DFT results

## 2H-tantalum disulphide, +3% equibiaxial strain in (0001)
MS1 results
density of states within about 0.2 eV of the Fermi level: 0.861 states/eV per atom

## AgRhPt2Al4 (space group P4mm)
SOGGA11 results
density of states within about 0.2 eV of the Fermi level: 0.350 states/eV per atom

## C49 HfSi2 (space group Cmcm)
M06-SX results
density of states within about 0.2 eV of the Fermi level: 0.195 states/eV per atom

## LuZr4 (space group I4/m)
HSE results
density of states within about 0.2 eV of the Fermi level: 1.155 states/eV per atom
shear modulus (Hill average): 32.59 GPa
Young's modulus (Hill average): 85.53 GPa
elastic constant C11: 109.4 GPa
elastic constant C12: 48.24 GPa
elastic constant C13: 65.37 GPa

## Nb2Ru (space group I4/mmm)
BLYP results
density of states within about 0.2 eV of the Fermi level: 1.042 states/eV per atom
mean Fermi velocity: 3.758 10⁵ m/s
Drude plasma energy (mean over directions): 5.312 eV
Drude plasma energy (in the basal plane): 5.560 eV
Drude plasma energy (along c): 4.776 eV
resistivity times mean free path, ρλ (mean over directions): 8.858 10⁻¹⁶ Ω m²

## MgPbSi2Sb4 (space group I-4)
GGA-PBEsol results
density of states within about 0.2 eV of the Fermi level: 0.145 states/eV per atom

## TaPd (space group P4/mmm)
r2SCAN+SOC results
density of states within about 0.2 eV of the Fermi level: 0.742 states/eV per atom

## HfCoCuAl (space group Pmm2)
HSE results
density of states within about 0.2 eV of the Fermi level: 0.487 states/eV per atom
mean Fermi velocity: 4.808 10⁵ m/s

## CaTiPt2Ge (space group I-4m2)
optPBE-vdW results
density of states within about 0.2 eV of the Fermi level: 0.748 states/eV per atom

## NbTa7 (space group P4/mmm)
LDA (VWN) results
density of states within about 0.2 eV of the Fermi level: 1.421 states/eV per atom

## Pd2AgAl (space group P4/mmm)
LAK results
density of states within about 0.2 eV of the Fermi level: 0.296 states/eV per atom
mean Fermi velocity: 9.011 10⁵ m/s

## TiPdAuIn (space group F-43m)
GGA-PBEsol results
density of states within about 0.2 eV of the Fermi level: 0.591 states/eV per atom
mean Fermi velocity: 4.140 10⁵ m/s
elastic constant C11: 153.1 GPa
elastic constant C12: 154.9 GPa
elastic constant C44: 70.14 GPa
Drude plasma energy (mean over directions): 4.194 eV